Crystal & Space group & Functional & Result \\
\hline
Pd$_{2}$SI$_{2}$ & I4$_{1}$/amd & r2SCAN+rVV10 & minimum Pd–S interatomic distance 2.30 Å; minimum Pd–I interatomic distance 2.63 Å \\
AlCoPu & Amm2 & DFT (r2SCAN) & minimum Co–Al interatomic distance 2.50 Å; minimum Pu–Co interatomic distance 2.74 Å \\
Ti5Pd4P4 & I4/m & DFT (r2SCAN) & minimum Pd–P interatomic distance 2.38 Å; minimum Ti–P interatomic distance 2.48 Å \\
iron tetrapolyvanadate (Fe$_{2}$V$_{4}$O$_{13}$) & P2$_{1}$/c & r2SCAN+U & minimum V–O interatomic distance 1.65 Å; minimum Fe–O interatomic distance 1.96 Å \\
ZnAu$_{4}$Ba$_{8}$ & C2/m & DFT (r2SCAN) & NN Au–Au separation 3.09 Å; minimum Ba–Au interatomic distance 3.22 Å; minimum Ba–Zn interatomic distance 3.66 Å \\
MnIn2F5 & Pbcn & r2SCAN+U & minimum Mn–F interatomic distance 2.11 Å; minimum In–F interatomic distance 2.22 Å \\
Ir$_{7}$Ru & Fm-3m & DFT (r2SCAN) & NN Ir–Ir separation 2.71 Å; minimum Ru–Ir interatomic distance 2.71 Å \\
ZrNp$_{2}$Tl$_{3}$S$_{6}$ & C2/m & r2SCAN+rVV10 & minimum Zr–S interatomic distance 2.62 Å; minimum Np–S interatomic distance 2.80 Å; minimum Tl–S interatomic distance 3.16 Å \\
Y4SnGeSe2 & I-4m2 & r2SCAN+rVV10 & minimum Y–Ge interatomic distance 2.89 Å; minimum Y–Se interatomic distance 2.92 Å; minimum Y–Sn interatomic distance 2.95 Å \\
TmEr$_{2}$K$_{3}$O$_{6}$ & C2/m & DFT (r2SCAN) & minimum Tm–O interatomic distance 2.26 Å; minimum Er–O interatomic distance 2.27 Å; minimum K–O interatomic distance 2.76 Å \\
CsPtP$_{2}$O$_{8}$ & R-3 & DFT (r2SCAN) & minimum P–O interatomic distance 1.49 Å; minimum Pt–O interatomic distance 1.97 Å; minimum Cs–O interatomic distance 3.11 Å \\
RhAc$_{3}$Se$_{2}$ & Immm & r2SCAN+rVV10 & minimum Rh–Ac interatomic distance 2.96 Å; minimum Ac–Se interatomic distance 3.17 Å \\